First-principles data

With HSE06, we obtain for a sheet of InGaSTe a computed widest gap in the density of states around E_F of 0.915 eV and a computed electronic gap between occupied and empty levels of 0.915 eV.